Compound  Space group  Case  Theory  Theoretical lowest direct bandgap [eV]
tetragonal K2UO4 (potassium uranium oxide)  I4/mmm  (001) facet, 13.2 Å thick  HSE06  4.153
monoclinic ZrTiTe3 (zirconium titanium telluride)  P21/m  (010) facet, 5.7 Å thick  HSE06  0.592
monoclinic O2RbSb(001) surface  C2/c  7.0 Å thick  HSE06  3.495
tetragonal BrCl5Cs2Ge(100) surface  I4mm  3.7 Å thick  HSE06  3.649